{"compound": "W2OsGa intermetallic", "space_group": "P4/nmm, #129", "system": "(001) surface", "method": "r²SCAN", "surface energy [J/m2]": 1.48}
{"compound": "Hf2ScSr2ON4 (10-17) surface", "space_group": "R3m, #160", "method": "r²SCAN", "surface energy [J/m2]": 1.06}